Calculated properties

first-layer C_Si antisite with one dangling bond and three C nearest neighbors close to the SiO₂ interface on the polar surfaces of 4H-SiC (model 4), 0.9 Å into the 4H-SiC from interface 1, the Si face, (0001), of 4H-SiC against SiO2, total charge 0, reaction: C-H + HF → C-F + H2 by HISS + transition-state theory with a kT/h prefactor (remark: one path at one site in one model; an end point may not be fully relaxed; more than one step, with one saddle converged; a lower spin state wasn't relaxed; not checked against measurements) -> decadic logarithm of the forward rate constant in 1/s, corrected for zero-point energy, at 125 °C -36.7, decadic logarithm of the forward rate constant in 1/s, corrected for zero-point energy, at 400 °C -16.2, log10 of the ZPE-corrected reverse rate constant in s⁻¹ at 125 °C -25.9, log10 of the ZPE-corrected reverse rate constant in s⁻¹ at 400 °C -9.8
regular Si-Si bond near the SiO₂/Si(001) interface, 0.2 Å into the amorphous SiO2 from interface 2, total charge 0, reaction: Si-Si + HCl → Si-Cl + H-Si by HSE06 + transition-state theory with a kT/h prefactor (remark: one path at one site in one model; an end point may not be fully relaxed; more than one step, with one saddle converged; not checked against measurements) -> decadic logarithm of the forward rate constant in 1/s, corrected for zero-point energy, at 125 °C -20.0, decadic logarithm of the forward rate constant in 1/s, corrected for zero-point energy, at 400 °C -6.3
O vacancy near the SiO₂/strained-Si₀.₇₅Ge₀.₂₅(001) interface, strain set by Si, 0.9 Å into the Si0.75Ge0.25 from interface 1, total charge 0, reaction: Si-Si + H2O → Si-OH + H-Si by HSE06 + transition-state theory with a kT/h prefactor (remark: one path at one site in one model; not checked against measurements) -> decadic logarithm of the forward rate constant in 1/s, corrected for zero-point energy, at 125 °C 2.5, decadic logarithm of the forward rate constant in 1/s, corrected for zero-point energy, at 400 °C 7.0, log10 of the ZPE-corrected reverse rate constant in s⁻¹ at 125 °C -6.9, log10 of the ZPE-corrected reverse rate constant in s⁻¹ at 400 °C 1.5